DFT results

Q: What does HISS give for a (010) slab of Al2AsSb (Pmc2_1) (film thickness 7.2 Å)?
A: The calculated band gap is 1.55 eV.

Q: What does HSE12 give for a (11-20) slab of intermetallic Y4Ag2InGa (R-3m) (film thickness 12.8 Å)?
A: The calculated band gap is 0.00 eV.

Q: What does DFT-HSE06 give for a (100) slab of CaTl2Br4 (calcium thallium bromide) (C2/m) (film thickness 6.1 Å)?
A: The calculated band gap is 4.30 eV.

Task: estimate the DFT-HSE06 result for Sc8Si (scandium silicide) (I4/mmm).
Answer: calculated band gap 0.00 eV

Task: estimate the MS1 result for the (110) surface of MgHfNi2Bi2 (I-42d) (6.5 Å film).
Answer: calculated band gap 0.00 eV

Task: estimate the mBEEF result for HfZrVN3 (hafnium zirconium vanadium nitride) (Imm2).
Answer: calculated band gap 0.00 eV

Q: What does DFT-r2SCAN give for a (110) slab of Fe5Sb4 (iron antimonide) (I4/m) (film thickness 19.6 Å)?
A: The calculated band gap is 0.00 eV.

Task: estimate the B3PW91 result for SnGe3Se4S4 (P1).
Answer: calculated band gap 2.79 eV